DFT results

MS0 run on monoclinic Ag2HgGeSSe3 (space group Cm), substitutional Ga impurity at the Ge site (GaGe), 1 of 4 replaced (remark: doubtful: it includes the strain energy of another functional's geometry) finished: energy of substitution = -0.39 eV
DFT-PBEsol run on LaSn, thin (001)-oriented layer, thickness: approx. 13 Å finished: length of lattice vector a = 4.769 Å, lattice constant b = 11.84 Å, average nearest-neighbor distance = 3.105 Å, thickness t measured between outermost atomic centres = 11.18 Å
DFT-PBEsol run on alpha-rhombohedral elemental boron, substitutional Pt dopant (PtB) (7-fold site), 1 of 48 replaced finished: energy of substitution = 2.83 eV
DFT (LDA) run on orthorhombic Co3PdNi (space group Cmcm) finished: mean density of states in a window of roughly ±0.4 eV centred on EF = 1.111 states/eV per atom, spin polarisation of the electronic states near the Fermi level = -50.20 %, maximum local spin moment = 1.689 μ_B
hybrid DFT (HSE06) run on elpasolite Rb2NaErF6, substitutional Lu impurity at the Er site (LuEr), 1 of 4 replaced finished: calculated max. energy gap near EF = 7.529 eV, calculated electronic gap between occupied and empty levels = 7.529 eV, net spin magnetisation per cell = 9 μ_B, maximum local spin moment = 2.957 μ_B
DFT (r2SCAN) run on ZnIn2Se4 (space group P-42m) finished: reciprocal of the direction-averaged inverse hole effective mass = 0.339 m0, Voigt–Reuss–Hill shear modulus = 21.51 GPa, modulus of elasticity (Hill average) = 54.83 GPa, second-order elastic constant C11 = 57.95 GPa, second-order elastic constant C12 = 32.28 GPa, second-order elastic constant C13 = 32.04 GPa
hybrid DFT (HSE06) run on orthorhombic Sr6Y3CdAg5 (space group Cmmm), near configuration finished: mean density of states in a window of roughly ±0.4 eV centred on EF = 0.728 states/eV per atom
DFT-PBEsol run on VSe2H, neutral vanadium monovacancy (v(V)) in a sheet, 48-atom supercell (remark: doubtful) finished: work function φ = 5.36 eV